| crystal | space group | case | theory | remark | result |
|---|---|---|---|---|---|
| InGaZnO4 (amorphous, bare surface) | - | surface Zn atom (bonded to 3 O, and to N of the adsorbate; 1.5 Å below the adsorbate-free surface's top heavy atom) beside intact adsorbed Ti(NMe2)4, θ = 0.86 nm⁻² | HSE06 ΔSCF on r2SCAN+rVV10 geometries | its lab check passed, but had no case like this; one small patch, and a learned potential made the glass; at best metastable, as a reacted form is lower | Zn 2p3/2 relative binding energy (substrate line set to zero) -0.11 eV |
| α-cristobalite SiO2(101) surface with a single-silanol density of 4.9 nm⁻² | - | reaction O-SiMe3* + AlMe3 → O-AlMe2* + SiMe4 (inhibitor's displacement; following O-H* + SiMe3(NMe2) → O-SiMe3* + HNMe2; the grafted Si is bonded to one O of the surface), cell cross-section 1.63 nm² parallel to the surface | r2SCAN+rVV10 | not checked against measurements | binding energy before reaction (negative if bound) -1.19 eV; reaction energy with both reactants and products at infinite separation -0.97 eV; reaction energy ΔE, separated reactants → separated products, at the most favorable site found -1.14 eV; E(adsorbed products) − E(separated reactants), before desorption -1.37 eV; desorption energy of the gaseous product 0.41 eV |
| monoclinic HfO2 | #14 | H_i, charge 0, spin 1/2, about C1 symmetry, nucleus: O with 1 H at 1.80 Å and 3 Hf at 2.07 to 2.15 Å, 1.8 Å from the atom with the most spin | HSE06 | this charge is never the stable one | smallest-magnitude principal value of the ¹⁷O hyperfine tensor -51.3 MHz; ¹⁷O principal hyperfine coupling constant (middle by magnitude) -51.8 MHz; largest-magnitude principal value of the ¹⁷O hyperfine tensor -121 MHz; core-polarization contribution to the ¹⁷O isotropic hyperfine coupling constant 18.9 MHz |
| adsorbate-free Ru(0001) | - | F atom (bonded to 3 Ru of the surface) of adsorbed atomic F, θ = 0.99 nm⁻² | RPBE ΔSCF on r2SCAN+rVV10 geometries | not checked against measurements | F 1s BE shift (after adding the work function of the surface without adsorbates, reference: F attached to H in HF vapor) -6.26 eV |
| 2×1-reconstructed Si(100) with both atoms of each dimer terminated by one Cl apiece | - | methylsilane adsorbed, cell footprint 1.18 nm² | optB88-vdW//r2SCAN+rVV10 | not checked against measurements | molecular ΔE_ads (negative for binding) -0.26 eV |
| Sc-doped Mo(110) (one substitutional dopant, site 2.1 Å below the surface) | - | - | rev-vdW-DF2 | this method missed its lab check on pure metals | substitution energy E_sub (Sc on the Mo site, elemental solid reference states) -0.16 eV; ΔE_seg (this site minus the equivalent site at 4.4 Å depth) 0.08 eV |
| aqueous half-reaction [MoF3(OH)(H2O)2] + H⁺ + e⁻ ⇌ [MoF3(H2O)3] | - | - | ωB97M-V/SMD//B3LYP-D4 with no outer waters | this method missed its lab check; the method's mean absolute error on like measurements is 0.49 V | E⁰ vs. standard hydrogen electrode -0.05 V |
| wurtzite AlN with Sc on 16.7% of the cation sites | - | (0001) film at +2% biaxial strain, one quasi-random Al40Sc8N48 cell, uniform polarization reversal through the layered hexagonal structure | r2SCAN+rVV10 | this method missed its lab check; real films switch at far lower fields | Ec (intrinsic, max. path slope, forward) 21.5 MV/cm; Ec,int from the path's maximum slope, backward direction 21.5 MV/cm |